Crystal, Symmetry, System, Theory, Remark, Isotropic ²⁹Si hyperfine parameter A_iso [MHz], b(²⁹Si) (A∥ = a + 2b) [MHz]
diamond cubic Si, Fd-3m, "Bi on Si's site next to Se on Si's site, charge 0, spin 1/2, about C3v symmetry, nucleus: Si with 4 Si at 2.34 to 2.36 Å, 5.79 Å from the atom with the most spin, mean of 3 alike", PBEsol on HSE06 geometries, probably depends on the cell's size; the isotropic part lacks core polarization, -20.3, -0.51
4H-carborundum, -, "Mg dopant on a Si site neighboring a P dopant on a C site, 4H polytype, charge +2, spin 3/2, on the quasi-cubic site of C and the quasi-cubic site of Si, about C3v symmetry, nucleus: Si with 4 C at 1.85 to 1.88 Å, 1.85 Å from the atom with the most spin, mean of 6 alike", HSE, the isotropic part lacks core polarization, 10.5, -0.19